PBEsol + non-self-consistent spin-orbit coupling on rescaled r2SCAN geometries predicts that a freestanding 1.71 nm thick membrane with (100) surface orientation, made of cubic AlPt (space group P2₁3) (at 300 K, transport along the better-conducting in-plane <100> axis, 14 atomic layers thick, two Al/Pt surfaces each cut 0.92 Å above the adjacent Al/Pt layer) (remark: not checked against measurements) has a ballistic conductance per width of 4.73 G₀/nm, a ballistic conductance per cross-sectional area of 0.215 ×10¹⁵ S/m², a ratio to the bulk's ballistic conductance per area of 1.09 and a ratio to the bulk's conductivity (at the same constant relaxation time) of 1.12.
detailed balance with unit sticking on r2SCAN+rVV10//rev-vdW-DF2 predicts that SiH₂Cl₂/NiSi(111) with mixed Ni/Si termination (remark: the same calculation in rev-vdW-DF2 missed its lab check on binding energies) has a log10 of the desorption rate constant in s⁻¹ (200 °C) of 11.8, a log10 of the desorption rate constant in s⁻¹ (300 °C) of 12.3 and a log10 of the desorption rate constant in s⁻¹ (400 °C) of 12.7.
r2SCAN ΔSCF on r2SCAN+rVV10 geometries gives a C atom (bonded to H, N and 2 C; C-N 1.45 Å, C-C 1.52 to 1.53 Å) of gaseous N,N'-diisopropylformamidine (HiPr-fmd) (molecule in vacuo) a core-level C 1s binding energy (from the vacuum level, calibrated to one measured line) of 290.91 eV, a core-level C 1s binding-energy shift (relative to C bonded to 4 H in gaseous CH4) of 0.07 eV, an initial-state part of the C 1s shift (relative to C bonded to 4 H in gaseous CH4) of 1.14 eV and a final-state (screening) part of the C 1s shift (relative to C bonded to 4 H in gaseous CH4) of -1.07 eV.
ωB97X-D3(BJ) gives gaseous Se(OMe) (name: methoxoselenium) a zero-point energy of 1.140 eV, a lowest harmonic wavenumber of 112 cm-1 and a highest harmonic wavenumber of 3157 cm-1.
HSE06 hybrid DFT gives wurtzite GaN co-doped with Mg (8.33% of cation sites) and Ti (8.33% of cation sites) (stress-free, Ga₄₀Mg₄Ti₄N₄₈ SQS supercell, one configuration, monodomain) (remark: not checked against measurements) a piezoelectric constant e33 of 0.94 C/m², a piezoelectric constant e31 of -0.40 C/m², a piezoelectric constant e15 of -0.24 C/m² and a piezoelectric constant e31,f of a clamped film of -0.68 C/m².
r2SCAN+rVV10 predicts that the band of the O-H stretch of OH bonded to Ge (3 modes per cell) at the reacting site before the step O-H* + Hf(NEtMe)4 → O-Hf(NEtMe)3* + HNEtMe on Ge(100)-(2×1) with 0.5 ML OH and 0.5 ML H (one of each on every dimer, OH all on one side of the row) (simulation cell of 1.3 nm²) (remark: not checked against measurements; this method's intensities are noisy on Si and Ge, and weak ones by twofold or more) has an infrared intensity (per cell, field normal to the surface) of 37 km/mol.
HSE06 on r2SCAN geometries gives a Ga atom (neighbours O at 1.80, 1.86 and 1.88 Å; H at 1.61 Å; nearest metal In at 3.02 Å; 1.61 Å from the defect) at an O vacancy holding one H (charge 0; as H on metal; the missing O was bonded to 1 In and 2 Ga; nearest metals Ga at 1.9 Å, In at 2.6 Å, Ga at 2.7 Å, In at 3.0 Å and In at 3.6 Å) in a-InGaZnO (In:Ga:Zn = 1:2:1) (remark: a learned potential made the glass; this form is never the stable one in HSE06) a net s spin on the atom (in its PAW sphere) of 0.012 electrons, a net p spin on the atom (in its PAW sphere) of 0.015 electrons and a net d spin on the atom (in its PAW sphere) of 0.002 electrons.
LAK on r2SCAN geometries predicts that an O atom (bonded to 2 In and 2 Ga; 2.69 Å from the defect) at an O vacancy (charge 0; the missing O was bonded to 1 In and 3 Ga; nearest metals In at 1.5 Å, Ga at 1.6 Å, Ga at 2.7 Å, Ga at 2.7 Å and Ga at 3.1 Å) in amorphous ternary oxide containing indium and gallium in a mole ratio of 1 to 1 (remark: such values missed their lab check; a learned potential made the glass; includes a lasting rearrangement of the glass) has a quadrupole coupling C_Q of ¹⁷O of -2.98 MHz.
TASK on r2SCAN geometries predicts that indium-doped SiGe (F-43m) with a dopant concentration of 7.3×10²⁰ atoms/cm³ (3.12% of the silicon replaced) (ordered alloy, periodically repeated neutral dopants, lattice constants fixed at the undoped r2SCAN values, no SOC) (remark: the same calculation in HSE06 missed its lab check) has an optical effective mass (undoped host with as many holes in rigid bands) of 0.293 m_e and a unscreened plasma energy (undoped host with as many holes in rigid bands) of 1.86 eV.
optB88-vdW//rev-vdW-DF2 predicts that the surface reaction IrH(PF₃)₃_ads → Ir(PF₃)₃_ads + H_ads on IrAl(110), Al/Ir termination (remark: this method puts whole depositions too far uphill) has a reaction energy (each species adsorbed separately) of -0.19 eV.
r2SCAN+rVV10 on r2SCAN geometries predicts that an extra Cu atom in amorphous GeS2 (charge -1, Fermi level at mid-gap, mean over cells' lowest sites) (remark: not checked against measurements; a learned potential made the glass; the guest binds to a flaw of the glass in some cells) has a solution energy (against bulk Cu) of -0.36 eV and a solution energy (against a free Cu atom) of -4.49 eV.
HSE06 hybrid DFT gives a vacancy on the silicon sublattice (V_Si) in zircon-type hafnium silicate (charge -2, spin 1, about C2 symmetry, nucleus: O with 1 Si at 1.62 Å and 2 Hf at 2.25 to 2.27 Å, 2.22 Å from the atom with the most spin, mean of 2 alike) (remark: this charge is never the stable one) a net p spin on the atom (in its PAW sphere) of 0.068 electrons.
r2SCAN+rVV10 predicts that the etch step (*N)2SiF2 + HF(g) → (*N)SiF3 + *NH (HF breaking the Si-N back bond; once the site has reacted with 1 HF; the site also has a dative bond to *NH) on amorphous Si3N4 with 4.3 NH2 and 4.3 NH per nm² (at the Si that starts bonded to F at 1.64, F at 1.68, N at 1.86, N at 1.96 and N at 1.97 Å, whose 1.86 Å bond breaks, 1.16 nm² cell) (remark: its edge-sharing tetrahedra may be unusually reactive; one patch of a glass that a learned potential made; one site of one small amorphous model; the surface is metastable, as it has a lower form) has a highest occupied level of the slab (after the step, with any gaseous product gone, relative to vacuum) of -5.20 eV, a lowest unoccupied level of the slab (after the step, with any gaseous product gone, relative to vacuum) of -1.02 eV and a change in the cell's outward dipole (after the step, with any gaseous product gone, from the surface before the step) of 0.09 e Å.
harmonic transition-state theory on r2SCAN+rVV10//rev-vdW-DF2 predicts that the surface reaction CCO_ads → C2_ads + O_ads on single-crystal Mo(321) (remark: the same calculation in rev-vdW-DF2 missed its lab check on barriers) has a log10 of the forward rate constant in s⁻¹ (200 °C) of 10.0, a log10 of the forward rate constant in s⁻¹ (300 °C) of 10.5, a log10 of the forward rate constant in s⁻¹ (400 °C) of 10.9 and a log10 of the backward rate constant in s⁻¹ (300 °C, per site at unit coverages) of -5.4.
r2SCAN meta-GGA predicts that C on O's site next to Si on Al's site in alpha-Al2O3 (space group R-3c) (charge -1) has a Bader charge of Al (one atom 2.2 Å from the defect's centre) of 2.47 e, a Bader charge of O (mean over 3 atoms 2.2 Å from the defect's centre) of -1.68 e, a Bader charge of O (one atom 2.3 Å from the defect's centre) of -1.67 e, a Bader charge of Al (one atom 2.4 Å from the defect's centre) of 2.45 e, a Bader charge of Al (one atom 2.6 Å from the defect's centre) of 2.48 e and a Bader charge of O (mean over 2 atoms 2.8 Å from the defect's centre) of -1.67 e.
optB88-vdW//r2SCAN+rVV10 gives the reaction [CHO2]* + Ru(EtCp)2 → EtCp* + [CHO2]Ru(EtCp) (Ru(EtCp)2 = bis(ethylcyclopentadienyl)ruthenium) at a full inhibitor layer of HCOOH (bound by HCOOH + OH* → CHO2* + H2O; 1.4 per nm²), less one molecule per cell, on methyl-functionalized amorphous SiO₂ (model of SiOCH) with 2.8 Si-CH₃/nm² and 1.4 OH/nm² (supercell area of 1.45 nm²) (remark: not checked against measurements; one patch of a glass that a learned potential made; the slab may have a lower form) a reaction energy (from the separated reactants to the adsorbed products) of 1.38 eV and a reaction energy (from the separated reactants to the separated products) of 2.72 eV.
r2SCAN meta-GGA gives cation-codoped polar orthorhombic ZrO₂ containing Ga (3.12% of cation sites) and Nb (3.12% of cation sites) (0 GPa, Zr₃₀GaNbO₆₄ quasirandom supercell, single configuration, single domain, 1-axis on the long axis, 3-axis on the polarization vector as defined from cubic fluorite) (remark: not checked against measurements) a piezoelectric constant d33 of -1.9 pm/V, a piezoelectric constant d31 of -6.2 pm/V, a piezoelectric constant d32 of -3.1 pm/V, a piezoelectric constant d15 of -5.2 pm/V, a piezoelectric constant d24 of 10.0 pm/V and a piezoelectric constant d33,f of a clamped film (along c) of -4.38 pm/V.
ωB97X-D3(BJ) gives gaseous PtO(OH)2⁺ (doublet, cation of: dihydroxooxoplatinum) a zero-point energy of 0.856 eV, a lowest harmonic wavenumber of 199 cm-1 and a highest harmonic wavenumber of 3689 cm-1.
r2SCAN ΔSCF gives a hydrogen–silicon defect pair (Hᵢ–Si_Hf) in monoclinic HZO (HfZrO₄) (space group Pc) (polar orthorhombic phase, Hf and Zr in alternate (001) planes, charge +1, atom: O with 1 Hf at 2.01 Å and 2 Zr at 2.03 to 2.13 Å, 1.9 Å from the defect) (remark: such values missed their lab check) a core-level O 1s binding-energy shift (relative to the same site in the perfect crystal) of -0.37 eV, a core-level O 1s binding-energy shift (relative to the mean over O's sites in the perfect crystal) of -0.14 eV, an initial-state part of the O 1s shift (relative to the same site in the perfect crystal) of -0.40 eV and a final-state (screening) part of the O 1s shift (relative to the same site in the perfect crystal) of 0.03 eV.
DFT (PBEsol) predicts that monoclinic (P21/c) HfO2 with Mg on 6.25% of the cation sites and compensating vacancies on 3.12% of the O sites (clamped to the polar phase's (111) plane at 0% biaxial strain, in its own lowest orientation, one quasi-random Hf30Mg2O62 cell) (remark: not checked against measurements; the monoclinic phase is strongly distorted) has a mean static permittivity (at fixed strain) of 24.4, a static permittivity normal to the film (at fixed strain, with its long axis at about 55° to the film's normal, its twofold axis at about 55° to the film's normal and the normal within its acute angle) of 21.1, a mean optical permittivity of 4.81, a lowest principal static permittivity (at fixed strain) of 16.2, a middle principal static permittivity (at fixed strain) of 22.4 and a highest principal static permittivity (at fixed strain) of 34.7.
r2SCAN+rVV10 predicts that HfCp(NMe2)3 adsorbed on bare Si0.5Ge0.5(100), with buckled dimers (p(2×2)) (coverage 0.82 per nm², reacted: split into HfC9H17N2 (on Ge) and C2H6N (on Si), 1 Hf-N bond opened) (remark: this method missed its lab check; one random arrangement of the alloy; other products may be lower) has a reactive adsorption energy from the gas (negative if exothermic) of -2.69 eV.
ωB97M-V/SMD//B3LYP-D4 with 12 explicit outer waters predicts that [Ru(C₄H₃O₆)(H₂O)₃](aq) (octahedral, doublet, ligand bound by 1 alcohol O and 2 carboxyl O, protonated at alcohol O; ligand, in any protonation state: L-tartrate) has a total intrinsic atomic orbital charge on the outer waters of 0.10 e.
r2SCAN+rVV10 predicts that an isolated Mn atom on suspended graphene with a 555-777 reconstructed double vacancy (at the transition state for crossing the sheet) (remark: a lower path may be missing) has a distance from the sheet's mid-plane of 0.10 Å, a Bader charge of Mn of 1.19 e, a Hirshfeld moment of Mn of 2.33 μB, a net spin moment of 1 μB, a shortest Mn-C distance of 1.75 Å and a deformation energy of the sheet of 7.29 eV.
scalar-relativistic r2SCAN gives the nitrogen–silicon neutral-atom pair in isolation (lowest electronic state found, positive when Si carries the partial positive charge) a dipole moment (0.1 Å apart) of 4.47 D, a dipole moment (0.125 Å apart) of 4.45 D, a dipole moment (0.2 Å apart) of -2.15 D, a dipole moment (0.25 Å apart) of -2.03 D, a dipole moment (0.3 Å apart) of -2.03 D and a dipole moment (0.35 Å apart) of -2.30 D.
RPBE ΔSCF on r2SCAN+rVV10 geometries gives a surface Co atom (bonded to 7 Si, and to Al of the adsorbate; 0.5 Å below the adsorbate-free surface's top heavy atom) beside reacted AlH3(NMe3) (split into C3H11AlN (on Co and Si) and H (on Co)) on Si-terminated bare CoSi₂(111) surface (outermost trilayer Si-Co-Si) (0.91 nm⁻² coverage) (remark: its lab check passed, but had no case like this; its calibration, in a metal, may not carry over; other products may be lower) a core-level Co 2p3/2 binding energy (from the Fermi level, calibrated to one measured line) of 778.69 eV.
optB88-vdW//r2SCAN+rVV10 gives the reaction Ru(tmm)(CO)3 → Ru(tmm)(CO)2* + CO* (Ru(tmm)(CO)3 = tricarbonyl(trimethylenemethane)ruthenium) at a full inhibitor layer of thiophene (bound by thiophene → C4H3S* + ½ H2; 3.9 per nm²) on clean (100) surface of TiN (supercell area of 1.78 nm²) (remark: not checked against measurements; other bonds change too) a reaction energy (from the separated reactants to the adsorbed products) of 0.68 eV.
LDA on r2SCAN+rVV10 geometries gives a shorted capacitor of tetragonal (P4mm) PbTiO3 (001) between Pt(001) electrodes (17 cation planes thick, ending in TiO2, at -1% biaxial strain, fcc Pt strained to fit the film, abrupt single-domain model) (remark: the same calculation in HSE06 missed its lab check) an electron barrier (interface that the polarization points away from) of 0.75 eV, an electron barrier (interface that the polarization points toward) of 0.71 eV, a hole barrier (interface that the polarization points away from) of 0.90 eV and a hole barrier (interface that the polarization points toward) of 0.95 eV.
HSE06 on r2SCAN geometries gives an O atom (bonded to 3 In; 3.83 Å from the defect) at interstitial H (charge -1; as H on metal; nearest metals In at 1.8 Å, In at 2.0 Å, Ga at 2.4 Å, In at 2.9 Å and In at 3.5 Å) in amorphous ternary oxide containing indium and gallium in a mole ratio of 3 to 1 (remark: such values missed their lab check; a learned potential made the glass; usually not the lowest form at this charge; includes a lasting rearrangement of the glass) a quadrupole coupling C_Q of ¹⁷O of 6.53 MHz.
r2SCAN-D4/SMD//B3LYP-D4 with no outer waters gives the aqueous complexation reaction [Fe(H₂O)₆]³⁺ + C₃H₅O₃⁻ = [Fe(C₃H₅O₃)(H₂O)₄]²⁺ + 2 H₂O (ligand, in any protonation state: L-lactate) (remark: the same calculation in ωB97M-V/SMD missed its lab check; the method's mean absolute error on like measurements is 8.8 log units) a log10 of the binding constant at 25 °C of 17.0.
PBE0-D3(BJ) gives gaseous GeCl a dipole moment of 1.69 D, a HOMO energy of -5.18 eV, a calculated HOMO-LUMO gap of 2.05 eV, a zero-point energy of 2.4 kJ/mol, a standard entropy at 298 K of 246 J/(mol K) and a harmonic wavenumber of the strongest infrared band of 401 cm-1.
r2SCAN+rVV10 predicts that layered hexagonal (held flat) GaN with Gd on 16.7% of the cation sites (clamped to the wurtzite phase's (0001) plane at -3% biaxial strain, one quasi-random Ga40Gd8N48 cell) (remark: not checked against measurements) has a lattice constant a of 3.191 Å and a lattice constant c of 5.972 Å.
r2SCAN+rVV10 with HSE06 band edges predicts that interstitial arsenic (Asᵢ) in γ-indium monoselenide (remark: a lower state may be missing) has a highest stable charge of 1 e and a lowest stable charge of -1 e.